Simulation summary

1. bixbyite In2O3 (Ia-3), C on O's site next to W on In's site, charge +1, on the In site with 6 O at 2.13 to 2.23 Å: r2SCAN (remark: such values missed their lab check, which had only other elements) In 3d EB(defective) − EB(pristine) in the initial-state picture for an atom 2.7 Å from the defect centre 0.46 eV, In 3d EB(defective) − EB(pristine) in the initial-state picture for an atom 2.9 Å from the defect centre 0.29 eV, In 3d EB(defective) − EB(pristine) in the initial-state picture for an atom 3.0 Å from the defect centre 0.19 eV, In 3d EB(defective) − EB(pristine) in the initial-state picture for an atom 3.7 Å from the defect centre 0.50 eV, In 3d EB(defective) − EB(pristine) in the initial-state picture for an atom 3.9 Å from the defect centre 0.48 eV, In 3d EB(defective) − EB(pristine) in the initial-state picture for an atom 4.3 Å from the defect centre 0.47 eV